First-principles data

Within rev-vdW-DF2, adsorbed SiCl₃CH₃ on the silicon-terminated (210) surface of TiSi (indexed with b < c < a) (remark: this method missed its lab check) is found to have an adsorption energy (negative if bound) of -0.62 eV and a formation energy (against CH4(g), SiH4(g), HCl(g) and H2(g)) of -3.00 eV.
atomic H adsorbed on hydroxylated α-Al2O3(0001), with 5.1 terminal OH and 5.1 bridging OH per nm² (θ = 0.73 nm⁻²) was studied in RPBE-D3//r2SCAN+rVV10 (remark: not checked against measurements), where its adsorption energy (negative if bound) equals -0.15 eV and its adsorption energy (against half a free H2 molecule) equals 2.14 eV.
Within RPBE//rev-vdW-DF2, NH₃ adsorbed on the Al/Co termination of CoAl(110) (remark: the same calculation in rev-vdW-DF2 missed its lab check) is found to have an adsorption energy (negative if bound) of -0.49 eV.
Within RPBE//rev-vdW-DF2, F adatom on the Rh(111) surface with an initial B areal density of 23.8 nm⁻² (lateral cell area: 1.01 nm²) (remark: the same calculation in rev-vdW-DF2 missed its lab check on clean surfaces; the surface itself rearranges; the layer has a lower arrangement that the search missed) is found to have an adsorption energy (negative if bound) of -5.72 eV and a change in adsorption energy from the clean surface (positive if weaker) of -2.49 eV.
Me2S adsorbed on α-cristobalite SiO2(101) with 4.9 single silanols per nm² (undissociated, 0.61 molecules/nm²) was studied in rev-vdW-DF2//r2SCAN+rVV10 (remark: the same calculation in r2SCAN+rVV10 missed its lab check), where its adsorption energy (negative if bound) equals -0.59 eV.
Ir(Me-amd)(CO)2 adsorbed on Ir(111) (Me-amd: N,N'-dimethylacetamidinate) was studied in RPBE//rev-vdW-DF2 (remark: the same calculation in rev-vdW-DF2 missed its lab check), where its adsorption energy (negative if bound) equals -1.46 eV and its formation energy (against Ir(s), CH4(g), NH3(g), H2O(g) and H2(g)) equals 8.23 eV.
GaMe3 adsorbed on bare TiN(111), ending in Ti (undissociated, 1.08 molecules/nm²) was studied in rev-vdW-DF2 (remark: the same calculation in r2SCAN+rVV10 missed its lab check; at best metastable, as a reacted form is lower in r2SCAN+rVV10), where its adsorption energy (negative if bound) equals -2.05 eV.
Hf(NMe2)4 adsorbed on hydroxylated monoclinic ZrO2(-111), with 4.5 bridging OH per nm² (undissociated, 0.75 molecules/nm²) was studied in HSE06-D3//r2SCAN+rVV10 (remark: not checked against measurements; a bond of the surface opens), where its adsorption energy (negative if bound) equals -3.18 eV.